DFT results

Q: What does rev-vdW-DF2//r²SCAN+rVV10 give for the reaction O-WF5* + SiH4 → O-WHF4* + SiH3F (ligand swap with a co-reactant; following O-H* + WF6 → O-WF5* + HF; the grafted W is bonded to one O of the surface) on α-cristobalite SiO₂(101) surface with a single-silanol density of 4.9 nm⁻² (periodic surface cell, 1.63 nm²) (remark: not checked against measurements)?
A: The activation barrier from the adsorbed state is 1.05 eV, the transition state energy with respect to the isolated reactants is 0.82 eV, the ΔE‡_rev (adsorbed products) is 0.53 eV and the overall barrier height, largest energy difference between any state and a later, higher one, counting desorption is 1.05 eV.